Calculated properties

Q: What does DD-RSH-CAM + a hydrogenic model with r2SCAN's band mass give for erbium replacing zinc in MgZn₃Se₄ (P-43m, no. 215) (atomically ordered alloy) (remark: this method missed its lab check; 4f levels left out)?
A: The transition level above valence band (+1/0) is 3.34 eV and the transition level below conduction band (+1/0) is 0.03 eV.

Task: estimate the r2SCAN result for an O atom (bonded to 2 In and 1 Ga; 3.81 Å from the defect) at an O vacancy holding two H (charge 0; as two H on metals; the missing O was bonded to 1 In, 1 Ga and 1 Zn; nearest metals Ga at 1.8 Å, Zn at 1.9 Å, In at 2.2 Å, Ga at 3.2 Å and Ga at 3.5 Å) in In-Ga-Zn oxide (amorphous, 3:2:1 metal atomic ratio) (remark: such values missed their lab check; a learned potential made the glass).
Answer: quadrupole coupling C_Q of ¹⁷O 4.68 MHz and field-gradient asymmetry η 0.31

Q: What does r2SCAN+rVV10 give for an O atom (bonded to C) of intact adsorbed CO on bare, unpassivated (10-10) GaN (areal coverage of 1.01 per square nanometer)?
A: The bond length O-C is 1.19 Å and the height above the adsorbate-free surface's top heavy atom is 2.3 Å.

Task: estimate the r2SCAN-D4//ωB97X-D3(BJ) result for the gas-phase dissociative ionization e⁻ + RhCp(CO)(NCMe) → RhCp(NCMe)⁺ (rearranged) + CO + 2 e⁻ (NCMe: acetonitrile) (remark: not checked against measurements).
Answer: thermochemical threshold energy at 0 K 8.11 eV

Task: estimate the r2SCAN result for an In atom (bonded to 4 O and 1 H; to 5 O without the defect; 1.93 Å from the defect) at an O vacancy holding one H (charge +1; as H on metal; the missing O was bonded to 1 In and 2 Zn; nearest metals Zn at 1.9 Å, In at 1.9 Å, Zn at 2.4 Å, In at 3.4 Å and In at 3.5 Å) in amorphous ternary oxide containing indium and zinc in a mole ratio of 2 to 1 (remark: such values missed their lab check, which had only other elements; a learned potential made the glass).
Answer: quadrupole coupling C_Q of ¹¹⁵In -277 MHz and field-gradient asymmetry η 0.47

Q: What does DLPNO-CCSD(T)/CBS//B3LYP-D4 plus ωB97M-V/SMD solvation give for Si-O bond breaking by acid hydrolysis (H₃O⁺, aqueous) in the Si(CH₃)₃-OH cluster model of a low-dielectric-constant organosilicate (microsolvated by 3 additional H2O, c(etchant) = 1 mol/L, direct path without an adduct) (remark: this method missed its lab check; a lower path may exist; probably too high, as the hydronium must stay beside the bond)?
A: The Gibbs energy barrier at 25 °C (largest rise from the reactants or any minimum reached first) is 71.1 kJ/mol and the log10 of the Eyring rate per bond in s⁻¹ (25 °C, 1 mol/L of etchant) is 0.3.

Task: estimate the RPBE ΔSCF on r2SCAN+rVV10 geometries result for a Cl atom (in Cl4W; bonded to W, and to Ni of the surface; Cl-W 2.35 Å, Cl-surface Ni 2.43 Å) of reacted WCl5 (split into Cl4W (on Ni and Si) and Cl (on Si)) on bare NiSi(010), in the setting Pnma, whose b is the shortest axis (coverage 0.89 per nm²) (remark: not checked against measurements; the thin slab distorts; the surface is metastable, as it has a lower form; other products may be lower).
Answer: core-level Cl 2p3/2 binding-energy shift (relative to Cl bonded to H in gaseous HCl, after adding the adsorbate-free surface's work function) -4.23 eV

Q: What does r2SCAN give for a defect pair of tantalum replacing zirconium and magnesium replacing zirconium in baddeleyite (ZrO₂) (in the q = -1 charge state) (remark: such values missed their lab check, which had only other elements)?
A: The initial-state Zr 3d binding-energy shift from the perfect crystal (one atom 3.1 Å from the defect's centre) is -0.07 eV, the initial-state Zr 3d binding-energy shift from the perfect crystal (one atom 4.3 Å from the defect's centre) is -0.35 eV and the initial-state Zr 3d binding-energy shift from the perfect crystal (one atom 4.5 Å from the defect's centre) is -0.34 eV.